Calculated properties

PET-MAD-S 1.6 (machine-learned potential) run on ZnYGaSe2STe (P1, no. 1), lattice fixed to that of ZnInGaSe2STe finished: lowest zone-centre optic mode frequency (negative when imaginary) = 51.96 cm^-1
rVV10 run on In2BiSbS2 (Cm, no. 8) finished: enthalpy of formation = -0.37 eV/atom
PET-OMat-S (machine-learned potential) run on ZrAgAu (I4mm, no. 107) finished: lowest zone-centre optic mode frequency (negative when imaginary) = 107.8 cm^-1
HSE06 run on Rb2Se (Fdd2), on the lattice of Cs2Se finished: calculated band gap = 2.19 eV
MACE-MPA-0 (machine-learned potential) run on BiGaS3 (P21/m) finished: enthalpy of formation = -0.51 eV/atom
r2SCAN run on AgCuIn2Se3S (P1, no. 1) finished: ρ = 5.489 g cm⁻³, avg. NN distance r_NN = 2.428 Å, length of lattice vector a = 5.866 Å, b-axis lattice constant = 5.885 Å, unit-cell parameter c = 7.173 Å, average nearest-neighbor distance around Se (CN = 4) = 2.580 Å
r2SCAN run on In4PAs2Sb (Pmm2, no. 25) finished: enthalpy of formation = -0.33 eV/atom
PBEsol+SOC run on Cr2AlGaS6 (Cm, no. 8) finished: magnetization M = 0.60 μ_B/atom
PBEsol run on RbCdYBr6 (P312, no. 149) finished: mean atomic volume = 37.1 A^3/atom
v2-sregTM run on MgZrPd2 (P4/mmm, no. 123) finished: density of states within about 0.2 eV of the Fermi energy = 0.747 states/eV per atom, mean magnitude of the group velocity on the Fermi surface = 4.031 10⁵ m/s
LDA run on NaLi3Se2 (P-4m2) finished: bulk modulus K = 36 GPa
PET-OMat-S+D3(BJ) (machine-learned potential) run on Sc2InYN4 (R-3m, no. 166) finished: mean atomic volume = 12.4 A^3/atom
HSE06 run on Ti4C5 (I4/m, no. 87) finished: enthalpy of formation = -0.07 eV/atom
PET-MAD-S 1.6 (machine-learned potential) run on Hf2ZnGa5 (Cmmm, no. 65) finished: mean atomic volume = 16.7 A^3/atom
PBEsol run on Sc2CuAg (P4/mmm) finished: mean atomic volume = 18.1 A^3/atom
r2SCAN run on WMoIrCo (Pmmm), on the lattice of WMoIrPt finished: density of states within about 0.2 eV of the Fermi energy = 0.693 states/eV per atom, mean magnitude of the group velocity on the Fermi surface = 4.716 10⁵ m/s, spin polarisation in the vicinity of the Fermi level = -26.73 %, largest atomic spin magnetic moment = 1.200 Bohr magnetons
r2SCAN run on Sc2MnCo2Sn (P-3m1) finished: enthalpy of formation = -0.29 eV/atom
r²SCAN+rVV10 run on Ir2RhP3I5Cl (Cm, no. 8) (remark: doubtful: the gap is so narrow that the bands may be inverted) finished: effective mass of electrons = 0.44 m_0
LDA run on copper(I) tetracyanoborate (P-43m, no. 215), -2.4% equibiaxial strain in (111) finished: strain energy per atom = 2.427 meV/atom, average of the two in-plane principal stresses (tension taken as positive) = -0.813 GPa
SOGGA run on BaPd2Ag4 (I4/mmm) finished: lowest zone-centre optic mode frequency (negative when imaginary) = 68.52 cm^-1
HISS run on Rb3CdH5 (I4/mcm, no. 140) finished: calculated min. direct gap = 4.652 eV
PET-OMat-S (machine-learned potential) run on K2MgZnSTe2 (Cm, no. 8) finished: arithmetic mean of the Voigt and Reuss shear moduli = 10.88 GPa, E_Hill = 27.87 GPa, Hill-averaged Poisson ratio = 0.281, longitudinal sound velocity v_l (polycrystalline) = 3.246 km s⁻¹, shear sound speed (polycrystalline) = 1.791 km s⁻¹, Debye temperature derived from elastic moduli = 187.5 K
optPBE-vdW run on HfSn2S6 (R-3), at 2 GPa finished: lowest zone-centre optic mode frequency (negative when imaginary) = 21.69 cm^-1
PET-OMat-S (machine-learned potential) run on SnPbGe2Si8 (P1, no. 1), +2.4% biaxial strain in (010), no Poisson relaxation finished: strain energy per atom = 13.03 meV/atom, average of the two in-plane principal stresses (tension taken as positive) = 3.547 GPa